r²SCAN with spin-orbit coupling run on WBi₂O₆ (#29) finished: r2SCAN spin splitting at the valence band maximum = 4 meV, linear-in-k spin-splitting parameter of the valence band edge from r²SCAN = 0.02 eV Å, Rashba contribution to the spin texture at the valence band edge (r2SCAN) = 0.00 %, r²SCAN spin-splitting energy ΔE at the CBM = 190 meV, r2SCAN k-linear spin-splitting coefficient at the CBM = 0.63 eV Å
r²SCAN with spin-orbit coupling run on W₂Te₂SeS (#14) finished: r2SCAN spin splitting at the valence band maximum = 0.000 meV, linear-in-k spin-splitting parameter of the valence band edge from r²SCAN = 0.00 eV Å, Rashba contribution to the spin texture at the valence band edge (r2SCAN) = 0.00 %, r²SCAN spin-splitting energy ΔE at the CBM = 0.000 meV, r2SCAN k-linear spin-splitting coefficient at the CBM = 0.00 eV Å
r²SCAN with spin-orbit coupling run on SnCu₂BaS₄ (#152) finished: r2SCAN spin splitting at the valence band maximum = 33 meV, linear-in-k spin-splitting parameter of the valence band edge from r²SCAN = 0.33 eV Å, Rashba contribution to the spin texture at the valence band edge (r2SCAN) = 0.00 %, fraction of the valence-band-edge spin texture along a single axis (r2SCAN) = 100 %, overall single-axis fraction of the VBM spin texture (r2SCAN) = 100 %